Calculated properties

| Compound | Case | Method | Remark | Result |
|---|---|---|---|---|
| non-crystalline Al2O3 with 7.2 surface OH groups per square nanometer | GaCl3 adsorbed on a full inhibitor layer of aniline (bound by aniline + OH* → C6H6N* + H2O; 4.5 per nm²), 1.11 nm² cell, gas at 10 Pa | transition-state theory on optB88-vdW//r2SCAN+rVV10 | not checked against measurements; one patch of a glass that a learned potential made; the slab has a lower form; with estimated vibrations | log10 of the equilibrium fractional coverage of the molecular (non-dissociated) precursor state at 250 °C, ignoring its reactions -9.5 |
| clean W(110) surface | reaction Mo(NtBu)2(NMe2)2 → Mo(NtBu)2(NMe2)* + NMe2* (Mo(NtBu)2(NMe2)2 = bis(tert-butylimido)bis(dimethylamido)molybdenum) at a full inhibitor layer of butanethiol (bound by BuSH → C4H9S* + ½ H2; 6.1 per nm²), 1.48 nm² cell, gas at 10 Pa | transition-state theory on rev-vdW-DF2//r2SCAN+rVV10 | not checked against measurements; a surface atom is drawn up, over an unknown barrier; from a constrained structure, not a true saddle; with estimated vibrations | log10(k/s⁻¹) from the adsorbed state at 250 °C -80.4 |
| bare Cu(111) | reaction [C3H2N2]H* + Ru(EtCp)2 → [C3H2N2]Ru(EtCp)* + EtCpH (Ru(EtCp)2 = bis(ethylcyclopentadienyl)ruthenium) at a full inhibitor layer of imidazole (bound by imidazole → C3H3N2* + ½ H2; 6.1 per nm²), 1.48 nm² cell | rev-vdW-DF2//r2SCAN+rVV10 | not checked against measurements; from a constrained structure, not a true saddle | transition-state energy relative to the separated reactants 4.60 eV; reaction barrier from the adsorbed state 5.19 eV |
| non-crystalline HfO2 with 6.7 surface OH groups per square nanometer | reaction O-H* + ZrCl4 → O-ZrCl3* + HCl at a full inhibitor layer of (dimethylamino)trimethylsilane (bound by SiMe3(NMe2) + H* → SiC3H9* + C2H7N; 2.5 per nm²), 1.19 nm² cell, gas at 10 Pa | transition-state theory on HSE06-D3(BJ)//r2SCAN+rVV10 | not checked against measurements; one patch of a glass that a learned potential made; with estimated vibrations | common logarithm of the net per-site reaction rate in s⁻¹ at 150 °C, competition from other reactions ignored 1.8; common logarithm of the net per-site reaction rate in s⁻¹ at 250 °C, competition from other reactions ignored 3.1; common logarithm of the net per-site reaction rate in s⁻¹ at 350 °C, competition from other reactions ignored 2.4 |
| β-Si3N4(0001) with 6.0 OH and 6.0 NH per nm², carrying the product of O-H* + Ru(EtCp)(NC4H4) → O-Ru(EtCp)* + pyrrole | reaction Ru(EtCp)* + H2 → RuH* + EtCpH, 1.50 nm² cell, gas at 10 Pa | transition-state theory on r2SCAN+rVV10 | not checked against measurements; a spin crossing wasn't calculated; the saddle may be that of another motion; the slab has a lower form; with estimated vibrations | log10 of the forward prefactor in s⁻¹ at 250 °C, with the adsorbed state as the initial state 12.9; log10(k/s⁻¹) from the adsorbed state at 250 °C -27.6 |
| amorphous SiO2 with 4.1 OH per nm² | reaction O-H* + Ru(EtCp)2 → O-Ru(EtCp)* + EtCpH (Ru(EtCp)2 = bis(ethylcyclopentadienyl)ruthenium) at a full inhibitor layer of (dimethylamino)dimethyl(octyl)silane (bound by SiMe2(nOct)(NMe2) + H* → SiC10H23* + C2H7N; 2.8 per nm²), less one molecule per cell,, 1.45 nm² cell, gas at 10 Pa | transition-state theory on optB88-vdW//r2SCAN+rVV10 | not checked against measurements; an unconfirmed saddle; one patch of a glass that a learned potential made; the reference layer relaxed to a lower form; the slab has a lower form; with estimated vibrations | Arrhenius activation energy of the reaction from the adsorbed state at 250 °C 1.97 eV; log10(k/s⁻¹) from the adsorbed state at 250 °C -7.9; log10 of the rate constant of the reverse reaction in s⁻¹ at 250 °C 10.6; log10 of the reactive sticking probability at 250 °C -16.0 |
| 4H-SiC(0001), with one H on each top Si atom | reaction Ru(tmm)(CO)3 → Ru(tmm)(CO)2* + CO (Ru(tmm)(CO)3 = tricarbonyl(trimethylenemethane)ruthenium), 0.98 nm² cell | optB88-vdW//r2SCAN+rVV10 | not checked against measurements; on the hexagonally stacked one of this polytype's two terraces | adsorbed-product state energy with respect to the isolated reactants 0.78 eV; ΔE_rxn (separated reactants → separated products) 0.98 eV; desorption energy E_des of the gas-phase product 0.20 eV |
| clean Ru(0001) surface | reaction Ru(tmm)(CO)3 → Ru(tmm)(CO)2* + CO* (Ru(tmm)(CO)3 = tricarbonyl(trimethylenemethane)ruthenium) at a full inhibitor layer of FC6H4NH2 (bound by FC6H4NH2 → C6H5NF* + ½ H2; 2.5 per nm²), less one molecule per cell,, 1.57 nm² cell, gas at 10 Pa | transition-state theory on rev-vdW-DF2//r2SCAN+rVV10 | not checked against measurements; from a constrained structure, not a true saddle; the top may be a constrained point on the way into the layer; with estimated vibrations | Arrhenius activation energy of the reaction from the adsorbed state at 250 °C 0.32 eV; log10(k/s⁻¹) from the adsorbed state at 250 °C 10.4; log10 of the rate constant of the reverse reaction in s⁻¹ at 250 °C -15.0; log10 of the reactive sticking probability at 250 °C -5.5 |
| molybdenum (110) surface with an ordered (2×1) oxygen adlayer in three-fold hollows at half-monolayer coverage | HfCl4 adsorbed on a full inhibitor layer of butanethiol (bound by BuSH → C4H9S* + ½ H2; 5.0 per nm²), less one molecule per cell,, 1.82 nm² cell | r2SCAN+rVV10 | the reference layer relaxed to a lower form | closest approach of the molecule's Hf to any inhibitor H atom 2.54 Å; vertical distance of the precursor's Hf above the undisturbed layer's highest heavy atom 1.2 Å; net Bader charge on the adsorbed molecule -0.01 e |
| wurtzite CoO(0001) with 5.7 bridging OH per nm² (a model of native cobalt oxide) | reaction HfCl4 → HfCl3* + Cl* at a full inhibitor layer of (dimethylamino)trimethylsilane (bound by SiMe3(NMe2) + H* → SiC3H9* + C2H7N; 2.8 per nm²), 1.40 nm² cell | HSE06-D3(BJ)//r2SCAN+rVV10 | not checked against measurements; a product has no bond to the surface, and might desorb; a surface atom is drawn up, over an unknown barrier | adsorbed-product state energy with respect to the isolated reactants -0.43 eV |
| Si(100)-(2×1) with two Cl per dimer, one on each dimer atom | reaction Cl* + Hf(NEtMe)4 → NEtMe* + HfCl(NEtMe)3 (Hf(NEtMe)4 = tetrakis(ethylmethylamido)hafnium), 1.18 nm² cell | optB88-vdW//r2SCAN+rVV10 | not checked against measurements | ΔE_rxn (separated reactants → separated products) -0.78 eV; energy of the separated products relative to the separated reactants, with surface annealing -0.90 eV |
| amorphous MoO3 with 4.1 OH per nm² (a model of molybdenum's native oxide), carrying the product of O-H* + Ru(tmm)(CO)3 → O-Ru(CO)3(tmm·H)* | reaction Ru(CO)3(tmm·H)* + H2 → RuH(CO)3(tmm·H)* + H* (with that H on an atom that held the fragment), 1.46 nm² cell, gas at 10 Pa | transition-state theory on r2SCAN+rVV10 | not checked against measurements; a lower path may exist; one patch of a glass that a learned potential made; the path was followed in a higher electronic state; the product can fall back, so it assumes a further step that takes 1 s; with estimated vibrations | common logarithm of the net per-site reaction rate in s⁻¹ at 150 °C, competition from other reactions ignored -18.2; common logarithm of the net per-site reaction rate in s⁻¹ at 250 °C, competition from other reactions ignored -16.8; common logarithm of the net per-site reaction rate in s⁻¹ at 350 °C, competition from other reactions ignored -15.9; common logarithm of the net per-site reaction rate in s⁻¹ at 450 °C, competition from other reactions ignored -15.3 |
| bare TiN(100) | tricarbonyl(1,3-cyclohexadiene)ruthenium adsorbed on a full inhibitor layer of aniline (bound by aniline → C6H6N* + ½ H2; 4.5 per nm²), less one molecule per cell,, 1.78 nm² cell | rev-vdW-DF2//r2SCAN+rVV10 | not checked against measurements | energy of molecular adsorption, with negative values meaning bound -0.50 eV |
| amorphous-like RuO2 layer on Ru(0001) with 3.8 surface OH per nm² (modelling Ru's native oxide) | reaction O-H* + HfCpCl3 → O-Hf(C5H5)Cl2* + HCl (HfCpCl3 = trichloro(cyclopentadienyl)hafnium), 1.57 nm² cell | RPBE//r2SCAN+rVV10 | not checked against measurements; its electronic state is in doubt; one patch of a glass that a learned potential made; other bonds change too | ΔE_rxn (separated reactants → separated products) 1.26 eV |
| amorphous TiO2 with 4.1 OH per nm², carrying the product of O-H* + Ru(chd)(CO)3 → O-Ru(CO)3(chd·H)* | reaction Ru(CO)3(chd·H)* + H2 → RuH(CO)3(chd·H)* + H* (with that H on an atom that held the fragment), 1.46 nm² cell, gas at 10 Pa | transition-state theory on HSE06-D3(BJ)//r2SCAN+rVV10 | not checked against measurements; one patch of a glass that a learned potential made; the product can fall back, so it assumes a further step that takes 1 s; the saddle may be that of another motion; with estimated vibrations | common logarithm of the net per-site reaction rate in s⁻¹ at 150 °C, competition from other reactions ignored -12.3; common logarithm of the net per-site reaction rate in s⁻¹ at 250 °C, competition from other reactions ignored -11.4; common logarithm of the net per-site reaction rate in s⁻¹ at 350 °C, competition from other reactions ignored -11.3; common logarithm of the net per-site reaction rate in s⁻¹ at 450 °C, competition from other reactions ignored -11.3 |
| clean Ir(111) surface | tetrakis(dimethylamido)hafnium adsorbed on a full inhibitor layer of (dimethylamino)trimethylsilane (bound by SiMe3(NMe2) → SiC5H14N* + ½ H2; 1.9 per nm²), 1.59 nm² cell | r2SCAN+rVV10 | not checked against measurements | energy of molecular adsorption, with negative values meaning bound -0.89 eV |